First-principles data

formula  symmetry  case  functional  remark  result
Si5C  #12  -  DFT-PBE  -  mean density of states in a window of roughly ±0.4 eV centred on EF 0.107 states/eV per atom
ZnAuTi2Hf2  #8  -  DFT-PBEsol  -  mean density of states in a window of roughly ±0.4 eV centred on EF 0.711 states/eV per atom; mixing energy relative to Hf4AuZn and Ti4AuZn in the C2/m structure 10.03 meV atom⁻¹
BiMgLi2  #123  antimony substitutional on bismuth (SbBi), 1 in 8  r2SCAN+rVV10  doubtful  mean density of states in a window of roughly ±0.4 eV centred on EF 0.213 states/eV per atom
LaRu2Al2B  P4/mmm  neutral B vacancy, 24-atom cell  optB88-vdW  -  mean density of states in a window of roughly ±0.4 eV centred on EF 0.535 states/eV per atom
titanium monocarbide  #139  -  DFT-PBE  -  mean density of states in a window of roughly ±0.4 eV centred on EF 0.158 states/eV per atom
C54 titanium disilicide  -  under +2.4% of biaxial strain in the (001) plane  DFT-r2SCAN  -  mean density of states in a window of roughly ±0.4 eV centred on EF 0.333 states/eV per atom
rock-salt lanthanum monosulphide  #225  -  PW91  -  mean density of states in a window of roughly ±0.4 eV centred on EF 0.565 states/eV per atom
Sn2GeSi  #156  neutral germanium monovacancy (VGe) (next to 4 Sn), 32-atom cell  DFT-PBEsol  -  mean density of states in a window of roughly ±0.4 eV centred on EF 0.268 states/eV per atom
TaNbSi2  #25  tungsten substitutional on tantalum (WTa), 1 in 8  DFT-PBEsol  -  mean density of states in a window of roughly ±0.4 eV centred on EF 0.415 states/eV per atom
Co3Ti3GeSi2  #157  -  vdW-DF-C09  -  mean density of states in a window of roughly ±0.4 eV centred on EF 0.727 states/eV per atom
Ti2AlGaO6  R3  -  AM05  -  mean density of states in a window of roughly ±0.4 eV centred on EF 0.513 states/eV per atom; spin polarization near the Fermi level 90.75 %; maximum spin magnetic moment on a single atom 0.870 Bohr magnetons
Al2YGe2  #164  antimony substitutional on germanium (SbGe), 1 in 12  revTPSS  -  mean density of states in a window of roughly ±0.4 eV centred on EF 0.320 states/eV per atom
copper  -  neutral copper self-interstitial (Cu_i), 27-atom cell  DFT-r2SCAN  -  mean density of states in a window of roughly ±0.4 eV centred on EF 0.294 states/eV per atom
PtBaSi  #198  -  DFT-PBE  -  mean density of states in a window of roughly ±0.4 eV centred on EF 0.251 states/eV per atom
NiCo3Si8  #221  neutral cobalt monovacancy (VCo), 24-atom cell  SCAN  -  mean density of states in a window of roughly ±0.4 eV centred on EF 0.253 states/eV per atom
VCrSe2Te2  #187  -  DFT (LDA)  -  mean density of states in a window of roughly ±0.4 eV centred on EF 0.637 states/eV per atom; spin polarization near the Fermi level -8.75 %; maximum spin magnetic moment on a single atom 1.009 Bohr magnetons
Al5Cu2Rh5Ti2  #99  -  DFT-r2SCAN  -  mean density of states in a window of roughly ±0.4 eV centred on EF 0.428 states/eV per atom; spin polarization near the Fermi level 7.22 %
WZr4C5  #166  -  DFT-PBEsol  -  mean density of states in a window of roughly ±0.4 eV centred on EF 0.241 states/eV per atom
HgReO3  Pm-3m  Ga substituting for Re, 1 in 8  AM05  -  mean density of states in a window of roughly ±0.4 eV centred on EF 0.474 states/eV per atom
Al2PdPt  #123  -  DFT (LDA)  -  mean density of states in a window of roughly ±0.4 eV centred on EF 0.335 states/eV per atom
TaNbCN  P3m1  H substituting for N, 11.1% H  DFT-PBE  -  mean density of states in a window of roughly ±0.4 eV centred on EF 0.462 states/eV per atom
AlGaNP  #25  selenium substitutional on phosphorus (SeP), 1 in 8  DFT-PBE  -  mean density of states in a window of roughly ±0.4 eV centred on EF 0.070 states/eV per atom
Ti2ZrHfGe4Si4  #5  -  DFT-PBEsol  -  mean density of states in a window of roughly ±0.4 eV centred on EF 0.342 states/eV per atom; mixing energy relative to HfTiGe2Si2 and ZrTiGe2Si2 in the C2 structure -0.036 meV atom⁻¹
Hf2Si  I4/mcm  neutral Si vacancy, 24-atom cell  DFT (LDA)  -  mean density of states in a window of roughly ±0.4 eV centred on EF 0.547 states/eV per atom
PbAu2P2  #63  neutral antisite phosphorus on the gold sublattice (PAu) (3-fold site), 30-atom cell  SCAN  -  mean density of states in a window of roughly ±0.4 eV centred on EF 0.295 states/eV per atom
Ni3CoGeSi3  #44  -  DFT-PBEsol  -  mean density of states in a window of roughly ±0.4 eV centred on EF 0.261 states/eV per atom
ReMo2WSe8  #25  neutral selenium monovacancy (VSe) (next to 1 Mo and 2 W), 24-atom cell  rev-vdW-DF2  -  mean density of states in a window of roughly ±0.4 eV centred on EF 0.295 states/eV per atom
Hf3Ge2  #127  zirconium substitutional on hafnium (ZrHf) (4-fold site), 1 in 18  DFT-PBEsol  -  mean density of states in a window of roughly ±0.4 eV centred on EF 0.640 states/eV per atom
B2 ScAg  Pm-3m  neutral Ag vacancy, 32-atom cell  DFT-PBE  -  mean density of states in a window of roughly ±0.4 eV centred on EF 1.044 states/eV per atom
Fe3CoNi2  Pmmm  -  DFT-PBE  -  mean density of states in a window of roughly ±0.4 eV centred on EF 0.958 states/eV per atom; spin polarization near the Fermi level -46.13 %; maximum spin magnetic moment on a single atom 2.661 Bohr magnetons
MoWS2Te2  #6  antimony substitutional on sulfur (SbS) (site 4 of 4), 12.5% Sb  PBE+D3(BJ)  -  mean density of states in a window of roughly ±0.4 eV centred on EF 0.316 states/eV per atom
Mo3WN2  #25  -  DFT (LDA)  -  mean density of states in a window of roughly ±0.4 eV centred on EF 0.611 states/eV per atom